DFT results

With DFT (r2SCAN), we obtain for Ag3Rh2NpS6 (C2/m) a formation energy of -0.74 eV per atom.